DFT results

ordered GeS₀.₂Te₀.₈ (Cm, #8) / DFT (LDA) (remark: doubtful: it includes the strain energy of another functional's geometry) / E_form -0.1 eV/atom
TiNb2Al9 (C2/m) / DFT-PBEsol / E_form -0.4 eV/atom
β-Ge3N4 (P63/m) / DFT (LDA) / E_form -0.5 eV/atom; vs experimental value: Ge3N4 (phase not stated): formation enthalpy = -61.9 kJ/mol (298 K)
VCo₃ (I4/mmm, #139) / DFT-PBEsol / E_form -0.1 eV/atom
CdGeHf2Cl12 (R-3m) / DFT-r2SCAN (remark: doubtful: it includes the strain energy of another functional's geometry) / E_form -1.7 eV/atom
Si₈GeC₅Sn₂ (P3m1, #156) / DFT-PBE / E_form 0.6 eV/atom
Cd₂HgSeTe₂ (Imm2, #44) / DFT-PBE / E_form -0.4 eV/atom
ordered Cd₀.₅Mg₀.₅S (P3m1, #156) / DFT-PBEsol / E_form -1.0 eV/atom
LiLa3Ag4 (Im-3m) / PET-OMAD-S (machine-learned potential) / E_form -0.2 eV/atom
alpha-platinum dioxide (P3̄m1, #164), sheet, number of layers: 1 / PBE+D3(BJ) / E_form -0.3 eV/atom
AuGa (Pnma, #62) / optB88-vdW (remark: doubtful: it includes the strain energy of another functional's geometry) / E_form -0.2 eV/atom
rocksalt titanium nitride (Fm3̄m, #225) / DFT-PBE / E_form -1.7 eV/atom; vs experimental value: formation enthalpy = -337.6 kJ/mol, or -1.749 eV/atom (298.15 K)